Calculated properties

r2SCAN+rVV10 with HSE06 band edges run on YRh2(110)/La2Hf2O7(110) Schottky contact (remark: this method failed a lab check: a barrier's change between two metals on one substrate) finished: n-type Schottky barrier height = 2.05 eV, p-type Schottky barrier height = 3.85 eV